DFT results

Crystal, Space group, System, Theory, Remark, Result
"aluminum–yttrium co-doped tetragonal HfO2 (P42/nmc), on 3.12% and 3.12% of cation sites respectively, with 1.56% of O sites vacant as compensation", -, "zero external stress, random alloy modelled by one Hf30AlYO63 SQS", r²SCAN, "not checked against measurements; the tetragonal cell is distorted, and is tetragonal only on average", tr(ε∞)/3 4.60
aluminium, No. 225, "niobium replacing aluminum at the pure edge (1/2)⟨110⟩ dislocation, b = 1/2⟨110⟩, line direction ⟨112⟩, slip plane (111), defect spacing of 9.8 Å along the line", PBEsol, -, shortest bond length of Nb at the dislocation core 2.70 Å; q_Löwdin(Nb) at the dislocation core 0.11 e; core-centre distance of the minimum-energy site 1.2 Å; excess Voronoi volume of its most stable site in the clean dislocation core -1.4 %
2H-aluminium nitride, -, "Al self-interstitial, net spin moment: 1 μB for charge 0, 0 μB for charge -1, metastable defect configuration for charge 0", HSE06, such values missed their lab check, photoluminescence linewidth at 0 K for recombination of a valence-band hole with the defect in charge state -1 0.43 eV
Ta(NMe2)5 adsorbed on bare In0.5Ga0.5As(110), -, "molecular adsorption, coverage 0.51 nm⁻²", r²SCAN+rVV10, this method missed its lab check; the alloy is an ordered stand-in, adsorbate binding energy Eb (more negative = stronger binding) -1.32 eV
"ZrN(100) slab, initially bare, with Cl surface coverage of 14.3 atoms per square nanometre", -, 0.84 nm² surface cell, r²SCAN+rVV10, "a rebuilt layer, which a real surface needn't reach; its electronic state is in doubt; the slab may be too thin; this coverage is unstable against its neighbours, or a lower structure was missed", mean atoms-in-molecules (AIM) charge by Bader partitioning for added Cl with Zr coordination number 1 -0.54 e; mean Cl-Zr bond distance for added Cl coordinated to 1 Zr 2.316 Å
clean Si(100)-p(2×2) with buckled dimers, -, "band of the Si-Cl stretch of Cl bonded to Si (2 modes per cell) at the reacting site after the step HfCl3* → HfCl2* + Cl* (earlier: HfCl4 dissociates at its bond to Cl), cell area 1.2 nm²", r²SCAN+rVV10, the product may have lower forms, harmonic frequency ω of the band's lowest-frequency mode 524 cm-1; max. harmonic freq. in the band 532 cm-1
HfSiO4, I41/amd, "Al on Si's site next to a vacancy of O, charge 0, spin 1/2, about Cs symmetry, nucleus: Al with 3 O at 1.72 Å, part of the defect and with the most spin", HSE06, -, quadrupole coupling constant CQ(²⁷Al) 13.4 MHz; asymmetry parameter η 0.86; N↑ − N↓ in the atom's Voronoi cell 0.413 electrons; s-orbital spin population in the atom's PAW sphere 0.036 electrons; l = 1 component of the spin population in the atom's PAW sphere 0.063 electrons; d-orbital spin population in the atom's PAW sphere 0.014 electrons
the reaction CH3OH* → CH2OH* + H* on Ir(111) precovered with 9.7 O per nm², -, 1.03 nm² cell, r²SCAN+rVV10//rev-vdW-DF2, "the same calculation in rev-vdW-DF2 missed its lab check on clean surfaces' barriers; the layer rearranges into a higher form than its reference, and a lower one may exist; the barrier may be too high, as the path starts above the reactants' lowest state; the search may have missed a lower arrangement of the layer", "activation energy from the adsorbed reactant 1.41 eV; Ea,rev (from separately adsorbed products) 0.79 eV"